{"formula": "KTcO(AsO4)", "sg": "P-1", "xc": "DFT-r2SCAN", "formation energy from the elements [eV atom⁻¹]": -1.7}
{"formula": "Ag₃CoF₆", "sg": "C2/m, monoclinic", "xc": "r2SCAN+U", "formation energy from the elements [eV atom⁻¹]": -1.5}
{"formula": "La₂PoI₂", "sg": "P-3m1, trigonal", "xc": "vdW-DF-cx", "formation energy from the elements [eV atom⁻¹]": -1.4}
{"formula": "CsCaAlF₆", "sg": "F-43m, cubic", "xc": "r2SCAN0", "formation energy from the elements [eV atom⁻¹]": -3.9}
{"formula": "Hf₂BrCl₅", "sg": "Amm2, orthorhombic", "xc": "r2SCAN+rVV10", "formation energy from the elements [eV atom⁻¹]": -1.9}
{"formula": "Li5Mg24", "sg": "I-43m", "xc": "DFT-PBEsol", "formation energy from the elements [eV atom⁻¹]": 0.0}
{"formula": "MnFeSi", "sg": "P-62m, hexagonal", "xc": "DFT-r2SCAN", "formation energy from the elements [eV atom⁻¹]": -0.3}
{"formula": "CoNiPt₄", "sg": "C2/m, monoclinic", "xc": "DFT-r2SCAN", "formation energy from the elements [eV atom⁻¹]": -0.1}